PBEsol gives a neutral Ga_P center (site 7 of 7) in Ga6Al2P7Sb (P1, No. 1) (32-site supercell, all Δμ = 0 relative to the elemental phases) a defect formation enthalpy ΔH_f of 2.32 eV.
r2SCAN+rVV10 gives a neutral Sr vacancy in SrBiAs (Cmcm) (30-atom cell, from the pure elements) a defect formation enthalpy ΔH_f of 3.84 eV.
HSE06 predicts that a neutral Va_F center (2-fold site) in CsSrF3 (P4/mbm, No. 127) (30-site supercell, all Δμ = 0 relative to the elemental phases) (remark: doubtful: it includes the strain energy of another functional's geometry) has a defect formation enthalpy ΔH_f of 6.43 eV.
AM05 gives a neutral Cu_i center in RhTaO4 (P2/c, No. 13) (48-site supercell, all Δμ = 0 relative to the elemental phases) (remark: doubtful: it includes the strain energy of another functional's geometry) a defect formation enthalpy ΔH_f of 3.08 eV.
r2SCAN predicts that a neutral Ge_Sn center (site 2 of 4) in Sn4Ge3Si5 (Pmm2, No. 25) (24-site supercell, all Δμ = 0 relative to the elemental phases) has a defect formation enthalpy ΔH_f of -0.25 eV.
HSE06+D3(BJ) gives a neutral Va_Se center (site 2 of 4) in WVS2Se2 (P3m1, No. 156) (36-site supercell, all Δμ = 0 relative to the elemental phases) (remark: doubtful: it includes the strain energy of another functional's geometry) a defect formation enthalpy ΔH_f of 3.58 eV.
PBEsol gives a neutral Va_Ba center (site 1 of 2) in Ba3CaSn2O9 (P-3m1, No. 164) (30-site supercell, all Δμ = 0 relative to the elemental phases) a defect formation enthalpy ΔH_f of 9.61 eV.
r2SCAN predicts that a neutral Cu-on-Al antisite (next to 6 Al, 4 Cu and 2 Pt) in Pt3Cu2Al3 (P4mm) (32-atom cell, from the pure elements) has a defect formation enthalpy ΔH_f of 0.24 eV.
r2SCAN predicts that a neutral Mg_Ga center (9-fold site) in Mg2Ga5 (I4/mmm, No. 139) (28-atom supercell, Ga-rich conditions) has a defect formation enthalpy ΔH_f of 0.51 eV.
r2SCAN+D3(BJ)-ATM predicts that a neutral S vacancy (site 5 of 5) in Hf2Sn2S5Se3 (P3m1) (48-atom cell, from the pure elements) has a defect formation enthalpy ΔH_f of 4.62 eV.
LDA predicts that a neutral Va_Si center (next to 4 Si) in GeSi2 (P63/mmc, No. 194) (36-atom supercell, Si-rich conditions) (remark: doubtful: it includes the strain energy of another functional's geometry) has a defect formation enthalpy ΔH_f of 3.36 eV.
MACE-MPA-0 (machine-learned potential) gives a neutral Va_P center in Ga4N3P (R3m, No. 160) (32-site supercell, all Δμ = 0 relative to the elemental phases) a defect formation enthalpy ΔH_f of 0.46 eV.
r2SCAN+SOC predicts that a neutral Hg_Zn center (site 3 of 4) in Cd3HgZn4S8 (Pm, No. 6) (32-site supercell, all Δμ = 0 relative to the elemental phases) has a defect formation enthalpy ΔH_f of 1.32 eV.
HSE06 gives a neutral Cu_i center in Mn2CrGeS6 (R3, No. 146) (30-site supercell, all Δμ = 0 relative to the elemental phases) (remark: doubtful: it includes the strain energy of another functional's geometry) a defect formation enthalpy ΔH_f of -0.30 eV.
r2SCAN+rVV10 predicts that a neutral W_Ni center in WNi2 (P6/mmm, No. 191) (36-atom supercell, Ni-rich conditions) has a defect formation enthalpy ΔH_f of 1.86 eV.
PBEsol predicts that a neutral Va_Zn center (site 3 of 4) in Cd3Zn4O7 (R3m, No. 160) (42-site supercell, all Δμ = 0 relative to the elemental phases) has a defect formation enthalpy ΔH_f of 5.21 eV.
r2SCAN+D3(BJ) gives a neutral Se vacancy (site 7 of 9) in Pt5Se9Te (P3m1) (45-atom cell, from the pure elements) a defect formation enthalpy ΔH_f of 2.04 eV.
PBEsol gives a neutral Va_Ca center in Ca2Au3Zn4Sn (P-4m2, No. 115) (30-site supercell, all Δμ = 0 relative to the elemental phases) a defect formation enthalpy ΔH_f of 3.09 eV.
r2SCAN predicts that a neutral Va_P center (site 1 of 5) in In7P5As2 (P1, No. 1) (28-site supercell, all Δμ = 0 relative to the elemental phases) has a defect formation enthalpy ΔH_f of 2.89 eV.
PBEsol predicts that a neutral C interstitial in ThAsS (P4/nmm) (24-atom cell, from the pure elements) (remark: doubtful) has a defect formation enthalpy ΔH_f of 3.01 eV.
PET-OMAD-S (machine-learned potential) gives a neutral Sn vacancy (9-fold site) in SrPdSn3 (I4mm) (25-atom cell, from the pure elements) a defect formation enthalpy ΔH_f of 1.36 eV.
HSE06 gives a neutral Pd vacancy in MnPdP (P4/nmm) (24-atom cell, from the pure elements) (remark: doubtful: it includes the strain energy of another functional's geometry) a defect formation enthalpy ΔH_f of 1.24 eV.
r2SCAN gives a neutral H_i center in AuCoO2 (P63/mmc, No. 194) (32-site supercell, all Δμ = 0 relative to the elemental phases) a defect formation enthalpy ΔH_f of 1.15 eV.
r2SCAN predicts that a neutral H_i center in ordered Sn0.0625Ge0.375Si0.5625 (Pm, No. 6) (32-site supercell, all Δμ = 0 relative to the elemental phases) has a defect formation enthalpy ΔH_f of 1.63 eV.